With MS1, we obtain for a (100) slab of K2NiF4-type barium orthostannate (8.3 Å film) (remark: doubtful: it includes the strain energy of another functional's geometry) a specific surface energy of 0.82 J m⁻².

Calculations on a (010) slab of ordered Mg₀.₅Cd₀.₂₅Zn₀.₂₅O [Cm, monoclinic] (6.7 Å film) with r2SCAN yield a specific surface energy of 1.19 J m⁻².

Calculations on a (100) slab of ordered In₀.₄Ga₀.₆As₀.₄Sb₀.₆ [Imm2, orthorhombic] (8.6 Å film) with MACE-MPA-0 (machine-learned potential) yield a specific surface energy of 0.42 J m⁻².

With r2SCAN, we obtain for a (110) slab of Mg₄La₂AuAg [Amm2, orthorhombic] (6.0 Å film) a specific surface energy of 1.10 J m⁻².

Calculations on the (001) surface of LaRhIn2 [Cmcm] (15.8 Å film) with HSE06 (remark: doubtful: it includes the strain energy of another functional's geometry) yield a specific surface energy of 1.20 J m⁻².

Calculations on the (11-20) surface of CsCrTe2 [R-3m] (8.3 Å film) with r2SCAN yield a specific surface energy of 0.32 J m⁻².

Calculations on a (001) slab of Nb₆WMo₅ [Immm, orthorhombic] (6.8 Å film) with BEEF-vdW (remark: doubtful: it includes the strain energy of another functional's geometry) yield a specific surface energy of 2.77 J m⁻².

With r2SCAN, we obtain for a (110) slab of ZrPbO₄ [I4₁/a, tetragonal] (7.4 Å film) a specific surface energy of 1.13 J m⁻².

Calculations on a (100) slab of Pd₅Zn₂Al [I4/mmm, tetragonal] (8.0 Å film) with HSE06 (remark: doubtful: it includes the strain energy of another functional's geometry) yield a specific surface energy of 1.39 J m⁻².

With PET-OMat-S (machine-learned potential), we obtain for the (110) surface of Al2GeS [I-42d] (7.9 Å film) a specific surface energy of 0.59 J m⁻².

Calculations on the (10-10) surface of KAg2 [P63/mmc] (14.9 Å film) with LDA (remark: doubtful: it includes the strain energy of another functional's geometry) yield a specific surface energy of 0.63 J m⁻².

With MS2, we obtain for a (001) slab of BeP₂ (beryllium diphosphide) [P4₁2₁2, tetragonal] (17.0 Å film) (remark: doubtful: it includes the strain energy of another functional's geometry) a specific surface energy of 0.82 J m⁻².

Calculations on a (110) slab of Sc₃Co₂Pd [P4/mmm, tetragonal] (6.7 Å film) with r2SCAN+rVV10 yield a specific surface energy of 1.94 J m⁻².

Calculations on the (100) surface of MgY2Ga2 [P4/mbm] (14.6 Å film) with HSE06 (remark: doubtful: it includes the strain energy of another functional's geometry) yield a specific surface energy of 1.39 J m⁻².

With SevenNet-l3i5 (machine-learned potential), we obtain for a (11-20) slab of ordered Ba₀.₅Sr₀.₂₅Ca₀.₂₅ [R3m, rhombohedral] (8.3 Å film) (remark: doubtful: the cells may differ in a second way, such as a distortion that only some of them made, so their differences needn't come from the stated change) a specific surface energy of 0.18 J m⁻².

With r2SCAN+rVV10, we obtain for a (100) slab of Ni₅Cu₆ [C2/m, monoclinic] (12.2 Å film) (remark: doubtful: it includes the strain energy of another functional's geometry) a specific surface energy of 2.82 J m⁻².

With PBEsol, we obtain for a (0001) slab of Sn₂Se₃ (tin sesquiselenide) [R-3c, rhombohedral] (9.7 Å film) a specific surface energy of 0.20 J m⁻².

With LDA, we obtain for a (001) slab of ZrCoSi [Pnma, orthorhombic] (10.6 Å film) (remark: doubtful: it includes the strain energy of another functional's geometry) a specific surface energy of 2.86 J m⁻².

Calculations on a (11-20) slab of SrGeF [R-3m, rhombohedral] (4.1 Å film) with MS0 (remark: doubtful: it includes the strain energy of another functional's geometry) yield a specific surface energy of 0.60 J m⁻².

With BEEF-vdW, we obtain for a (100) slab of Au₂CuIn [I4/mmm, tetragonal] (4.2 Å film) (remark: doubtful: it includes the strain energy of another functional's geometry) a specific surface energy of 0.60 J m⁻².

With HISS, we obtain for a (001) slab of NpSi [Cmcm, orthorhombic] (17.0 Å film) (remark: doubtful: it includes the strain energy of another functional's geometry) a specific surface energy of 1.14 J m⁻².

With r2SCAN, we obtain for the (11-20) surface of IrB3 [P-6m2] (5.8 Å film) a specific surface energy of 1.95 J m⁻².

With HSE06, we obtain for the (110) surface of Fr2NiCl6 [Fm-3m] (3.6 Å film) a specific surface energy of 0.12 J m⁻².

With MACE-MPA-0 (machine-learned potential), we obtain for a (110) slab of CeSiO₄ (cerium(IV) silicate) [I4₁/amd, tetragonal] (4.9 Å film) a specific surface energy of 0.86 J m⁻².

Calculations on a (101) slab of Hf₅RhSb₂ [I4/mcm, tetragonal] (12.2 Å film) with SOGGA (remark: doubtful: it includes the strain energy of another functional's geometry) yield a specific surface energy of 1.82 J m⁻².

With LDA, we obtain for a (101) slab of VPt₃Zn₂ [P4/mmm, tetragonal] (10.7 Å film) (remark: doubtful: it includes the strain energy of another functional's geometry) a specific surface energy of 2.76 J m⁻².

Calculations on a (100) slab of CaAgCuSi₂ [I-4m2, tetragonal] (4.1 Å film) with SCAN+rVV10 (remark: doubtful: it includes the strain energy of another functional's geometry) yield a specific surface energy of 1.25 J m⁻².

With r2SCAN, we obtain for the (001) surface of Zr6NbRh5 [Immm] (13.7 Å film) a specific surface energy of 1.63 J m⁻².

With r2SCAN+rVV10, we obtain for a (010) slab of InAlTe₃ [P2₁/c, monoclinic] (16.2 Å film) a specific surface energy of 0.30 J m⁻².

Calculations on a (11-20) slab of Ba₂AgSi [R3m, rhombohedral] (9.1 Å film) with HSE06 (remark: doubtful: it includes the strain energy of another functional's geometry) yield a specific surface energy of 0.52 J m⁻².

Calculations on the (110) surface of YSc4Pd5 [P4/mmm] (4.7 Å film) with r2SCAN yield a specific surface energy of 1.18 J m⁻².

Calculations on a (0001) slab of V₃Se₄ [P6₃/m, hexagonal] (6.6 Å film) with r2SCAN yield a specific surface energy of 0.83 J m⁻².